Sc6RuCo [I4/mmm] was studied in DFT (PBEsol), where its c$_{13}$ equals 61.10 GPa, its c$_{33}$ equals 78.01 GPa, its c$_{44}$ equals 39.16 GPa, its largest local magnetic moment (spin contribution) equals 0.258 μB, its ν$_H$ equals 0.329 and its speed of sound (longitudinal, polycrystalline) equals 5.004 km/s. The Cl$_{\mathrm{O}}$ defect (6-fold site) in Na4 Np1 O5 [I4/m, no. 87] (1 in 20) was studied in hybrid DFT (HSE06) (remark: doubtful), where its calculated largest spacing between adjacent energy levels near the Fermi level equals 2.294 eV. Within DFT (PBEsol), the S$_{\mathrm{Se}}$ defect (next to 5 Ag and 1 Te) in ordered Ag$_2$Te$_{0.5}$Se$_{2.5}$ [I4/m, no. 87] (1 in 15) is found to have a substitution energy of 0.08 eV. NaLaRuH6 [F-43m] was studied in CAM-B3LYP, where its calculated largest spacing between adjacent energy levels near the Fermi level equals 6.881 eV and its calculated ε(lowest unoccupied) − ε(highest occupied) equals 6.881 eV.